Simulation summary

Calculations on Ni2CuAgInSn [Amm2, orthorhombic] with SG4 (remark: doubtful: it includes the strain energy of another functional's geometry) yield a mixing enthalpy with respect to Amm2 Ni2CuAgIn2 and Amm2 Ni2CuAgSn2 of -20.02 meV atom⁻¹.